Hf1 In1 Ti6 (space group Amm2)
functional: PET-OMat-S (machine-learned potential)
energy of mixing ΔE_mix (reference states: Ti3In and Ti3Hf, both in space group P63/mmc): 54.53 meV atom⁻¹